We ran PBEsol on the (010) surface of Au8CuGe2 [C2/m] (16.0 Å film) and found that its density of electronic states g(E) within roughly 0.2 eV on either side of the Fermi level is 0.303 states/eV per atom. When ScRuCoP2 [#119] is calculated with PBEsol, the average volume per atom is 13.4 Å³ per atom. When a neutral Sb vacancy (site 3 of 3) in InGa5As3Sb3 [Pmm2] (24-atom cell, from the pure elements) is calculated with PET-OMat-S+D3(BJ) (machine-learned potential), the formation energy E_f is 2.28 eV. When the (11-20) surface of Ti2Nb2C3N [#166] (7.7 Å film) is calculated with HISS, the E_vac − E_F is 3.71 eV. When the (010) surface of Sr2Ag2Ge [#15] (11.9 Å film) is calculated with HSEsol, the density of electronic states g(E) within roughly 0.2 eV on either side of the Fermi level is 0.349 states/eV per atom. We ran HSE06 on ordered Sn0.5Ge0.5Te0.125S0.125Se0.75 [#6] (remark: doubtful: the cell and its end members may not have kept one structure) and found that its ΔE_mix vs. R3m Sn2Ge2SSe3 and R3m Sn2Ge2TeSe3 is 3.853 meV/atom. When Cu on the Re site in ReSTe [#216] (6.25% Cu) is calculated with N12, the calculated HOMO-LUMO energy gap ΔE_HL is 0.000 eV. When the (110) surface of MgZrRhIn [#216] (11.6 Å film) is calculated with vdW-DF-C09, the E_vac − E_F is 3.49 eV.